DFT results

| Compound | Space group | Functional | Effective mass of electrons [m_0] |
|---|---|---|---|
| K2NaNpSe4 | P2/m | r2SCAN+rVV10 | 3.80 |
| AgFe2Cl6 | C2, No. 5 | r2SCAN+U+rVV10 | 36.00 |
| C17H13NOS2 | P-1, No. 2 | r2SCAN+rVV10 | 3.40 |
| Ca3Ga2N4 | C2/m, No. 12 | r2SCAN | 0.32 |
| CrTiMoO6 | P42nm, No. 102 | r2SCAN+U | 1.30 |
| CrNpMoO6 | P-31c, No. 163 | r2SCAN+U | 8.30 |
| Na2BaSr2Sn2 | R-3m, No. 166 | r2SCAN | 0.49 |
| Ba2LaCu2CoO7 | Pmmm, No. 47 | r2SCAN+U | 0.62 |
| RbFe(SeO3)(SeO4) | R-3m, No. 166 | r2SCAN+U | 5.40 |
| LaAuOTe | P4/nmm | r2SCAN | 0.30 |
| Hf2TiPt4Sb4 | I-42m, No. 121 | r2SCAN | 0.41 |
| CuGaZrSe3 | Cmcm, No. 63 | r2SCAN | 0.64 |